Computed values

SCAN run on B11 TiCu finished: N(E) within ~0.2 eV of EF = 0.561 states/eV per atom, avg. Fermi velocity vF = 3.870 10⁵ m/s
r²SCAN+rVV10 run on C1 Ge3 (P3m1, trigonal), at the lattice parameters of Si3C finished: N(E) within ~0.2 eV of EF = 0.196 states/eV per atom, avg. Fermi velocity vF = 5.538 10⁵ m/s
optB88-vdW run on CsCl-type AlRh (remark: doubtful) finished: N(E) within ~0.2 eV of EF = 0.285 states/eV per atom
DFT (r2SCAN) run on Au1 Zn1 (Pm-3m, cubic), at the lattice parameters of CuZn finished: N(E) within ~0.2 eV of EF = 0.196 states/eV per atom, avg. Fermi velocity vF = 15.91 10⁵ m/s
DFT-PBE run on PdNiSi2 (Pmn21), +3.6% shear strain between [001] and [100] finished: N(E) within ~0.2 eV of EF = 0.313 states/eV per atom, strain energy per atom = 4.881 meV per atom, shear stress σs = 3.169 GPa
PBE+D3(BJ) run on Mo1 S4 W1 (P2/m, monoclinic) finished: N(E) within ~0.2 eV of EF = 0.343 states/eV per atom
DFT-PBE run on Al2 Co1 Ir1 (P4/mmm, tetragonal) finished: N(E) within ~0.2 eV of EF = 0.274 states/eV per atom, avg. Fermi velocity vF = 4.651 10⁵ m/s, spin polarisation of the electronic states near the Fermi level = 29.25 %, maximum local spin moment = 0.364 μB
DFT (LDA) run on Cu2 Mn1 Sn1 (Cmcm, orthorhombic) finished: N(E) within ~0.2 eV of EF = 0.483 states/eV per atom, spin polarisation of the electronic states near the Fermi level = -27.03 %, maximum local spin moment = 3.834 μB; vs measured: Cu2 Mn1 Sn1 (Heusler, Fm-3m): ordered moment 4.1 μB (for Mn)
DFT (r2SCAN) run on Pd1 Pt1 (P-3m1, trigonal) finished: N(E) within ~0.2 eV of EF = 1.870 states/eV per atom, avg. Fermi velocity vF = 3.021 10⁵ m/s
DFT-PBE run on Co4 Cu2 Ni1 Pt1 (P2/m, monoclinic) finished: N(E) within ~0.2 eV of EF = 1.143 states/eV per atom, spin polarisation of the electronic states near the Fermi level = -68.53 %, maximum local spin moment = 1.761 μB
LAK run on Bi1 Se4 V1 (P-6m2, hexagonal), +1.5% (0001) biaxial strain finished: N(E) within ~0.2 eV of EF = 0.504 states/eV per atom, spin polarisation of the electronic states near the Fermi level = 21.91 %, maximum local spin moment = 1.353 μB
DFT (r2SCAN) run on Al1 Ga1 N1 Sb1 (Pmm2, orthorhombic) finished: N(E) within ~0.2 eV of EF = 0.278 states/eV per atom, avg. Fermi velocity vF = 8.126 10⁵ m/s
DFT (LDA) run on Ga3 S1 Te2 (P-3m1, trigonal) (remark: doubtful) finished: N(E) within ~0.2 eV of EF = 0.403 states/eV per atom
DFT-PBEsol run on Mo1 N3 Ti1 V1 (Imm2, orthorhombic) finished: N(E) within ~0.2 eV of EF = 0.631 states/eV per atom
PBE+D3(BJ) run on Hf1 Se6 Ta1 V1 (P3m1, trigonal) finished: N(E) within ~0.2 eV of EF = 0.455 states/eV per atom, spin polarisation of the electronic states near the Fermi level = 33.99 %, maximum local spin moment = 1.169 μB
DFT-PBE run on Hf1 O6 Sr1 Ti2 (P4/mmm, tetragonal) finished: N(E) within ~0.2 eV of EF = 0.453 states/eV per atom
DFT-PBEsol run on Ba1 Co1 O1 Se1 (Cmcm, orthorhombic) finished: N(E) within ~0.2 eV of EF = 0.580 states/eV per atom, spin polarisation of the electronic states near the Fermi level = -71.65 %, maximum local spin moment = 2.294 μB
PW91 run on La1 Zn2 (P6/mmm, hexagonal), at a pressure of 4 GPa finished: N(E) within ~0.2 eV of EF = 0.706 states/eV per atom, avg. Fermi velocity vF = 4.572 10⁵ m/s
DFT (r2SCAN) run on rocksalt InAs, +1.6% (111) biaxial strain, out-of-plane dimension fixed finished: N(E) within ~0.2 eV of EF = 0.561 states/eV per atom, avg. Fermi velocity vF = 7.807 10⁵ m/s, strain energy per atom = 5.634 meV per atom, average in-plane stress (tensile positive) = 2.298 GPa
DFT (LDA) run on Ni1 O3 Sb1 (R3c, rhombohedral) (remark: not the ground state) finished: N(E) within ~0.2 eV of EF = 0.452 states/eV per atom, spin polarisation of the electronic states near the Fermi level = -38.24 %, maximum local spin moment = 1.360 μB
DFT-PBEsol run on Co4 K1 Na1 Se4 (C2/m, monoclinic), +1.5% (001) biaxial strain finished: N(E) within ~0.2 eV of EF = 0.800 states/eV per atom, spin polarisation of the electronic states near the Fermi level = 29.67 %, maximum local spin moment = 0.968 μB
DFT-PBE run on Ga1 In1 P2 (P4/mmm, tetragonal) finished: N(E) within ~0.2 eV of EF = 0.334 states/eV per atom
WC run on Hf2Si2PI (P4mm) (remark: doubtful) finished: N(E) within ~0.2 eV of EF = 0.188 states/eV per atom
DFT-PBE run on TaPtS3Se, sheet, -2% biaxial strain in its plane finished: N(E) within ~0.2 eV of EF = 0.589 states/eV per atom
DFT-PBE run on Br1 Cs2 I5 Pb1 (I4mm, tetragonal) (remark: doubtful) finished: N(E) within ~0.2 eV of EF = 0.303 states/eV per atom
DFT-PBEsol run on Au3Cu3Sn2 (Amm2), -4.5% uniaxial strain along [010], other dimensions held finished: N(E) within ~0.2 eV of EF = 0.256 states/eV per atom, strain energy per atom = 15.78 meV per atom, applied uniaxial stress (σ > 0 for tension) = -7.088 GPa
WC run on PtCu (P4/mmm) finished: N(E) within ~0.2 eV of EF = 0.907 states/eV per atom, avg. Fermi velocity vF = 3.954 10⁵ m/s
AM05 run on GeSi3C3Sn (P3m1), +1.5% biaxial strain in the (0001) plane finished: N(E) within ~0.2 eV of EF = 0.119 states/eV per atom
DFT-PBE run on Pd2 Pt1 (P-3m1, trigonal), at the lattice parameters of PtNi2 finished: N(E) within ~0.2 eV of EF = 1.399 states/eV per atom, avg. Fermi velocity vF = 4.069 10⁵ m/s
optB88-vdW run on CuSn3O4 (P4mm), +1% biaxial strain in the (001) plane finished: N(E) within ~0.2 eV of EF = 0.211 states/eV per atom
DFT-PBEsol run on Si1 Sn1 (Cm, monoclinic), +1.5% (001) biaxial strain, out-of-plane dimension fixed finished: N(E) within ~0.2 eV of EF = 0.073 states/eV per atom, strain energy per atom = 5.181 meV per atom, average in-plane stress (tensile positive) = 2.017 GPa
DFT-PBE run on Au4 Mn1 O4 (I-42m, tetragonal), [001] axis strained by +1.5%, remaining dimensions unchanged finished: N(E) within ~0.2 eV of EF = 0.393 states/eV per atom, spin polarisation of the electronic states near the Fermi level = 59.78 %, maximum local spin moment = 0.624 μB, strain energy per atom = 0.734 meV per atom, applied uniaxial stress (σ > 0 for tension) = 1.458 GPa